DFT results

1. C10H16I2N4S2Zn (P-1): r2SCAN+rVV10 nearest neighbours (H–C) 1.08 Å, nearest neighbours (N–C) 1.34 Å, nearest neighbours (C–S) 1.73 Å, nearest neighbours (N–Zn) 2.00 Å, nearest neighbours (Zn–I) 2.58 Å